DFT results

[r²SCAN] P on Si's site with added H near the interface of HfO2/SiO2 on Si0.75Ge0.25(001) strained to Si, 7.3 Å into the Si0.75Ge0.25 from interface 1, the upper (001) face of Si0.75Ge0.25 against SiO2 (remark: one site in one model; the passivant doesn't stay bonded at the defect; its depth differs with its charge; not checked against measurements): Eb,H (positive if bound) w.r.t. interstitial H 6.6 Å into Si0.75Ge0.25 at EF = EV(Si0.75Ge0.25) = -0.12 eV, binding energy (positive if bound) relative to interstitial H 6.6 Å into the Si0.75Ge0.25, Fermi level at mid-gap of Si0.75Ge0.25 = 0.45 eV, binding energy of H (positive for bound) referenced to the H interstitial 6.6 Å deep in Si0.75Ge0.25, EF at the conduction-band minimum of Si0.75Ge0.25 = 0.46 eV